Calculated properties

- gas-phase oxidative addition Rh(hfac)(CO) + N2H4 → Rh(hfac)(NH2)2(CO), hfac: hexafluoroacetylacetonate: r2SCAN-D4//ωB97X-D3(BJ) (remark: the same calculation in ωB97M-V missed its lab check on activation energies; spin-contaminated) 298 K activation enthalpy for the singlet channel measured from the separated-reactant asymptote -29.8 kJ mol⁻¹
- gas-phase abstraction Si(CH3)3(N(CH3)2) + NH2 → Si(CH3)3(N(CH2)(CH3)) + NH3: PBE0-D3(BJ)//ωB97X-D3(BJ) (remark: the same calculation in ωB97M-V missed its lab check on activation energies) ΔH‡(298 K) relative to separated reactants on the doublet surface -9.3 kJ mol⁻¹
- the gas-phase abstraction Ru(CH2CHCH2)2(cod) + OH → Ru(cyclo[CH2CH2CHCHCH2CHCHCH])(CH2CHCH2)2 + H2O, cod: 1,5-cyclooctadiene: r2SCAN-D4//ωB97X-D3(BJ) (remark: the same calculation in ωB97M-V missed its lab check on activation energies) ΔH‡(298 K) relative to separated reactants on the doublet surface -33.5 kJ mol⁻¹
- gas-phase proton-transfer reaction SiHCl(OH)2 + H2O → SiH(OH)3 + HCl: PBE0-D3(BJ)//ωB97X-D3(BJ) (remark: the same calculation in ωB97M-V missed its lab check on activation energies) 298 K activation enthalpy for the singlet channel measured from the separated-reactant asymptote 54.2 kJ mol⁻¹
- gas-phase ligand exchange SiH3N(CH3)2 + CH3SH → SiH2(N(CH3)2)(SCH3) + H2: ωB97M-V//ωB97X-D3(BJ) (remark: this method missed its lab check on activation energies) 298 K activation enthalpy for the singlet channel measured from the separated-reactant asymptote 158.7 kJ mol⁻¹
- gas-phase proton-transfer reaction SnCl2I2 + HI → SnClI3 + HCl: PW6B95-D3(BJ)//ωB97X-D3(BJ) (remark: the same calculation in ωB97M-V missed its lab check on activation energies) 298 K activation enthalpy for the singlet channel measured from the separated-reactant asymptote 63.8 kJ mol⁻¹
- gas-phase proton-transfer reaction NbCl2F3 + HCl → NbCl3F2 + HF: PW6B95-D3(BJ)//ωB97X-D3(BJ) (remark: the same calculation in ωB97M-V missed its lab check on activation energies) 298 K activation enthalpy for the singlet channel measured from the separated-reactant asymptote 24.7 kJ mol⁻¹
- gas-phase proton-transfer reaction WH3F3 + H2 → WH4F2 + HF: CCSD(T)//ωB97X-D3(BJ) (remark: the same calculation in ωB97M-V missed its lab check on activation energies; its basis overbinds saddles with such heavy atoms, so the barrier is probably too low) 298 K activation enthalpy for the singlet channel measured from the separated-reactant asymptote 114.3 kJ mol⁻¹
- gas-phase reaction Ru(acac)2(CO) + SiH3OH → RuH(OSiH3)(acac)2(CO), second reactant: a molecular model of a lone silanol, in its smallest model; surface modeled: silica; acac: acetylacetonate: PW6B95-D3(BJ)//ωB97X-D3(BJ) (remark: not checked against measurements) 298 K activation enthalpy for the singlet channel measured from the separated-reactant asymptote 121.4 kJ mol⁻¹
- gas-phase proton-transfer reaction GaH(CH3)2 + H2 → GaH2(CH3) + CH4: PW6B95-D3(BJ)//ωB97X-D3(BJ) (remark: the same calculation in ωB97M-V missed its lab check on activation energies) 298 K activation enthalpy for the singlet channel measured from the separated-reactant asymptote 131.1 kJ mol⁻¹
- gas-phase proton-transfer reaction MoI4 + H2O2 → Mo(OOH)I3 + HI: r2SCAN-D4//ωB97X-D3(BJ) (remark: the same calculation in ωB97M-V missed its lab check on activation energies) ΔH‡ (298 K, triplet path, vs. separated reactants) 15.8 kJ mol⁻¹
- gas-phase proton-transfer reaction TaH2Br3 + H2 → TaH3Br2 + HBr: CCSD(T)//ωB97X-D3(BJ) (remark: the same calculation in ωB97M-V missed its lab check on activation energies; the saddle lies below the separated products; its basis overbinds saddles with such heavy atoms, so the barrier is probably too low) 298 K activation enthalpy for the singlet channel measured from the separated-reactant asymptote 130.9 kJ mol⁻¹
- the gas-phase ligand exchange MoH3Cl2 + SiH4 → MoH4Cl + SiH3Cl: CCSD(T)//ωB97X-D3(BJ) (remark: not checked against measurements; the saddle lies below the separated products; a lower saddle may exist; its basis overbinds saddles with such heavy atoms, so the barrier is probably too low) ΔH‡(298 K) relative to separated reactants on the doublet surface 57.7 kJ mol⁻¹
- the gas-phase abstraction Al(CH3CH(CH3)O)(CH3)2 + F → Al(CH3C(CH3)O)(CH3)2 + HF: PW6B95-D3(BJ)//ωB97X-D3(BJ) (remark: the same calculation in ωB97M-V missed its lab check on activation energies; the saddle lies below the separated products) ΔH‡(298 K) relative to separated reactants on the doublet surface -251.7 kJ mol⁻¹
- gas-phase protolysis PtH2(MeCp)(CH3) + H2 → PtH3(MeCp) + CH4: r2SCAN-D4//ωB97X-D3(BJ) (remark: the same calculation in ωB97M-V missed its lab check on activation energies; part of the path wasn't followed, so the barrier may be higher) 298 K activation enthalpy for the singlet channel measured from the separated-reactant asymptote 162.1 kJ mol⁻¹
- gas-phase abstraction MoH2(EtCp)2 + OH → MoH2(cyclo[C(CH2CH2)CHCHCHCH])(EtCp) + H2O: ωB97M-V//ωB97X-D3(BJ) (remark: this method missed its lab check on activation energies) ΔH‡(298 K) relative to separated reactants on the doublet surface 4.9 kJ mol⁻¹